DFT results

formula; system; method; remark; total electron-impact ionization cross section at 8 eV [Å²]; total electron-impact ionization cross section at 10 eV [Å²]; total electron-impact ionization cross section at 12 eV [Å²]; total electron-impact ionization cross section at 15 eV [Å²]; total electron-impact ionization cross section at 20 eV [Å²]; total electron-impact ionization cross section at 30 eV [Å²]
gaseous Mn(MeCp)(CO); name: carbonyl(methylcyclopentadienyl)manganese; binary-encounter-Bethe (BEB) theory on Hartree-Fock orbitals with an ωB97M-V threshold; "not checked against measurements; Hartree-Fock's electronic state may differ from DFT's"; 0.231; 0.879; 1.79; 3.12; 6.59; 12.3
gaseous GaH(NMe2); name: (dimethylamido)hydridogallium; binary-encounter-Bethe (BEB) theory on Hartree-Fock orbitals with an ωB97M-V threshold; not checked against measurements; 0.0392; 0.446; 1.02; 2.08; 4.46; 7.87